Simulation summary

Ga3Al2Sb5 (R3m, rhombohedral) by PBE => volume per atom 30 Å^3/atom